## C5H4N2O3S2 [P-1, #2], -3.6% biaxial strain in the (001) plane, other dimensions held
rVV10 results
remark: doubtful
directionally averaged hole effective mass (harmonic mean): 1.694 mₑ

## LiP3O8 [C2/m, #12]
GGA-PBEsol results
directionally averaged hole effective mass (harmonic mean): 1.797 mₑ
median of the energy distribution of optical transitions: 12.28 eV

## Sr5Bi2OTe [P4/mmm, #123], at 4.5 GPa
GGA-PBEsol results
directionally averaged hole effective mass (harmonic mean): 0.140 mₑ

## PbTiAs2O8 [C2/m, #12], +4.5% biaxial strain in the (010) plane
GGA-PBEsol results
remark: doubtful
directionally averaged hole effective mass (harmonic mean): 2.163 mₑ

## kyanite (Al2SiO5) [P-1, #2], +3% uniaxial strain along [010]
r²SCAN results
directionally averaged hole effective mass (harmonic mean): 2.892 mₑ
strain-induced change in total energy: 8.048 meV atom⁻¹
σ (uniaxial, tension positive): 9.575 GPa

## CdZnSnO4 [Pmma], -2% uniaxial strain along [001]
GGA-PBEsol results
remark: doubtful
directionally averaged hole effective mass (harmonic mean): 3.022 mₑ

## CsSbTe2 [R3m]
TASK results
remark: doubtful
directionally averaged hole effective mass (harmonic mean): 1.490 mₑ

## 2H-ZnSe, +3% uniaxial strain along [11-20], other dimensions held
GGA-PBEsol results
directionally averaged hole effective mass (harmonic mean): 0.257 mₑ
strain-induced change in total energy: 6.275 meV atom⁻¹
σ (uniaxial, tension positive): 2.927 GPa
measured: unstrained ZnSe (zincblende, F-43m): hole mass 0.6 m_e